Simulation summary

HSE06 ΔSCF run on HfO2/SiO2 on a (001)-oriented silicon substrate, Si atom (bonded to 1 H at 1.50 Å, 2 O at 1.63 to 1.65 Å and 1 Si at 2.41 Å; bonded to the added H; 0.4 Å into the amorphous SiO2 from the Si/SiO2 interface at the channel's upper face) at interstitial H (charge -1; 1.4 Å into the amorphous SiO2 from the Si/SiO2 interface at the channel's upper face) in a stack (remark: atoms' shifts narrowly missed their lab check; one small model of the interface; the frozen core made Si's shifts 12% too large in test molecules) finished: Si 2p BE shift vs. the same atom without the defect = -0.35 eV
r²SCAN ΔSCF on HSE06 geometries run on SiO2-on-Si3N4 structure, Si atom (bonded to 1 O at 1.63 Å and 3 N at 1.72 to 1.80 Å; bonded to the added O; 3.1 Å into the amorphous Si3N4 from the interface) at interstitial O (charge +1; spin moment 1 μB; 2.9 Å into the amorphous Si3N4 from the interface) in a stack (remark: atoms' shifts narrowly missed their lab check; one small model of the interface; the mean of any spin-split line; atoms move off their sites; the frozen core made Si's shifts 12% too large in test molecules) finished: Si 2p BE shift vs. the same atom without the defect = 0.85 eV
r²SCAN ΔSCF run on wurtzite aluminum nitride (P63mc, No. 186), Ge–Si complex (Ge(Al)–Si(Al)), charge -2, atom: Si with 4 N at 1.65 to 1.81 Å, part of the defect (remark: such values missed their lab check; the frozen core may make Si's shifts 10 to 20% too large) finished: Si 2p core-level shift with respect to Si_Al in the +1 charge state = -1.91 eV, initial-state component of the Si 2p XPS chemical shift, referenced to silicon substituting for aluminum in the +1 charge state = -1.86 eV, Si 2p XPS shift due to final-state effects (referenced to silicon substituting for aluminum in the +1 charge state) = -0.05 eV
r²SCAN ΔSCF run on monoclinic ZrO2 (P21/c), Si on Zr's site next to a vacancy of O, charge 0, on the O site with 3 Zr at 2.05 to 2.16 Å, atom: Si with 3 O at 1.69 to 1.80 Å, part of the defect (remark: such values missed their lab check; the frozen core may make Si's shifts 10 to 20% too large) finished: Si 2p core-level shift with respect to Si_Zr in the 0 charge state = -1.82 eV, initial-state component of the Si 2p XPS chemical shift, referenced to silicon substituting for zirconium in the 0 charge state = -1.14 eV, Si 2p XPS shift due to final-state effects (referenced to silicon substituting for zirconium in the 0 charge state) = -0.68 eV
HSE06 ΔSCF run on amorphous HfO2 on amorphous SiO2, Si atom (bonded to 4 O at 1.58 to 1.77 Å; 2.4 Å from the defect's centre; 5.3 Å into the amorphous SiO2 from the other interface) at interstitial H (charge +1; 5.7 Å into the amorphous SiO2 from the interface) in a stack (remark: atoms' shifts narrowly missed their lab check; one small model of the interface; the frozen core made Si's shifts 12% too large in test molecules) finished: Si 2p BE shift vs. the same atom without the defect = 1.68 eV